Calculated properties

Within r²SCAN with HSE06 band edges, an O-for-F substitution in GaF3 in R-3c is found to have a trap level E_t − E_v (+/0) of 1.98 eV, a trap depth E_c − E_t (+/0) of 5.77 eV, a trap level E_t − E_v (0/−) of 4.74 eV and a trap depth E_c − E_t (0/−) of 3.01 eV.
Within HSE06 hybrid DFT, the (001) surface of BiS2 in C2/m (terminated by S over Bi, from the bulk band edges) is found to have an E_vac − E_VBM of 5.32 eV.
The (110) surface of DyMnB4 in Pbam (terminated by DyB over B) was studied in r2SCAN meta-GGA, where its work function equals 3.77 eV.
Within r²SCAN+rVV10 with HSE06 band edges, a Tm-for-Cd substitution in CdZnSe2 in P3m1 (in the growth that favours it most) is found to have a formation energy ΔE_f with the Fermi level at the center of the bandgap of 0.64 eV.
The (011) surface of La2NCl3 in Ibam (ending in La over Cl, from the bulk band edges) was studied in r2SCAN meta-GGA, where its CBM depth below vacuum equals 1.19 eV.
Within r2SCAN meta-GGA, the (110) surface of Ca4IrGa in C2/c (terminated by CaGa over Ca) is found to have a scalar surface stress ½ Tr f (positive if tensile) of 0.0 N/m.
Within r²SCAN with HSE06 band edges, a Sn-for-In substitution in CaInF5 in C2/c is found to have a trap level E_t − E_v (+/−) of 5.63 eV and a trap depth E_c − E_t (+/−) of 1.74 eV.
Within DD-RSH-CAM, a Cu vacancy in wurtzite-stannite Cu2HgGeS4 in Pmn2_1 is found to have a trap level E_t − E_v (0/−) of 0.05 eV and a trap depth E_c − E_t (0/−) of 1.54 eV.
Within r2SCAN meta-GGA, the (001) surface of BaRh2Si9 in C2/c (ending in Si over 2 Si, from the bulk band edges) is found to have an E_vac − E_VBM of 4.36 eV.
A Mg-for-Zr substitution paired with a Ge-for-Zr substitution in m-ZrO2 was studied in HSE06 hybrid DFT (remark: the host may rearrange around Ge_Zr–Mg_Zr(0)), where its metastable trap level E_t − E_v (0/−) equals 1.88 eV and its metastable trap depth E_c − E_t (0/−) equals 3.32 eV.
Within r²SCAN with HSE06 band edges, a Bi vacancy in BiMgVO5 in P2_1/c (remark: further charges may be stable) is found to have an unpaired electron number in the q = +2 state of 1, an unpaired electron number in the q = +1 state of 2, an unpaired electron number in the q = 0 state of 1, an unpaired electron number in the q = -2 state of 1 and an unpaired electron number in the q = -3 state of 0.00.
Cr2NbSe6 in C2/m was studied in r²SCAN+rVV10, where its exfoliation energy equals 21.0 meV/Å², its E_exf per atom equals 74 meV atom⁻¹, its exfoliation energy for a more favorable stacking order equals 24.2 meV/Å², its monolayer density of states at the Fermi level equals 0.31 per eV per atom and its monolayer work function equals 5.84 eV.
The (11-20) surface of CuCrS2 in R3m (terminated by CuCrS2 over CuCrS2) was studied in r2SCAN meta-GGA, where its vertical relaxation of surface chromium (negative towards the centre of the slab) equals -0.29 Å, its vertical relaxation of surface copper (negative towards the centre of the slab) equals -0.57 Å and its vertical relaxation of surface sulfur (negative towards the centre of the slab) equals 0.07 Å.
Migration of the Cu interstitial in diamond-cubic Si (+1 charge state) was studied in HSE06 hybrid DFT, where its E_mig for 3D diffusion equals 0.15 eV.
Within r2SCAN meta-GGA, the (001) surface of MgTi5O10 in P2_1/m (terminated by 2 O over MgO) is found to have a local magnetic moment of the topmost Ti atoms of 0.21 μ_B.
H at an interstitial site in NaTa3O8 in Ibam was studied in r²SCAN with HSE06 band edges (remark: further charges may be stable), where its trap level E_t − E_v (+/−) equals 4.13 eV and its trap depth E_c − E_t (+/−) equals 0.10 eV.